Calculated properties

the reaction Si2H6* → SiH3SiH2* + H* on Ni/Si-terminated NiSi(111) precovered with 2.6 PF3 per nm², 1.16 nm² cell / harmonic transition-state theory on RPBE//rev-vdW-DF2 (remark: the layer rearranges into a higher form than its reference, and a lower one may exist; the reactant is unbound in this method, so this means little) / decadic logarithm of the forward rate coefficient in s⁻¹ at 200 °C 3.7 / decadic logarithm of the forward rate coefficient in s⁻¹ at 300 °C 5.2 / decadic logarithm of the forward rate coefficient in s⁻¹ at 400 °C 6.2
amorphous mixed oxide of indium, gallium and zinc in the atomic proportions 5:1:3, Ga atom (bonded to 4 O; 3.62 Å from the defect) at an O vacancy (charge +2; the missing O was bonded to 2 In and 2 Zn; nearest metals In at 2.3 Å, In at 2.5 Å, Zn at 2.5 Å, Zn at 2.7 Å and Zn at 2.8 Å) / r2SCAN (remark: not checked against measurements; a learned potential made the glass; includes a lasting rearrangement of the glass; without the cell's charged background, about 0.2 eV higher per unit of positive charge; with the core hole its sign may differ) / Ga 1s XPS binding energy shift (initial-state approximation) referenced to the mean of all Ga sites in the defect-free film -0.23 eV / Ga 1s binding energy shift in the initial-state approximation, relative to the same atom without the defect -0.14 eV
planar-constrained hexagonal h-AlN doped with Zr on 6.25% of cation sites and charge-balanced by 2.08% cation vacancies, Al44Zr3N48 SQS supercell, one configuration, coherent with wurtzite (0001) at -2% biaxial strain / r2SCAN+rVV10 (remark: not checked against measurements) / a-axis lattice constant 3.086 Å / lattice parameter c 4.570 Å
RhH(CO)4 on O/Rh(111) at an O precoverage of 7.9 atoms/nm², A = 1.01 nm² / rev-vdW-DF2 (remark: a ligand is bound by another atom than usual; the layer rearranges into a higher form than its reference, and a lower one may exist; an adsorbed state may be short-lived; it may split as it lands; the search may have missed a lower arrangement of the layer) / net Bader charge of the adsorbate -0.34 e / change in work function due to adsorption -0.16 eV / ω_max of the adsorbate (harmonic) 2065 cm⁻¹